With r2SCAN+rVV10, we obtain for HgBaSe₂ [Pnma, orthorhombic] a CBM effective mass of 0.25 m₀.
Calculations on ordered Sn₀.₅Ge₀.₅I₂ [Pmm2, orthorhombic] with DFT (r2SCAN) yield a CBM effective mass of 0.22 m₀.
With DFT (r2SCAN), we obtain for LiBa2CuAs2 [P-6m2] a CBM effective mass of 1.47 m₀.
Calculations on AgCuNa₄As₂ [Pmma, orthorhombic] with r2SCAN+rVV10 yield a CBM effective mass of 0.31 m₀.
With DFT (r2SCAN), we obtain for MgGa2SiN4 [I-42m] a CBM effective mass of 0.28 m₀.
With DFT (r2SCAN), we obtain for MoHf₂Li₁₀N₈ [P2₁/m, monoclinic] a CBM effective mass of 5.80 m₀.
Calculations on CrSmSe₃ [Pnma, orthorhombic] with DFT (r2SCAN) yield a CBM effective mass of 0.48 m₀.
Calculations on Zn₄CuPS₃ [P3m1, trigonal] with r2SCAN, without spin-orbit coupling yield a CBM effective mass of 0.22 m₀.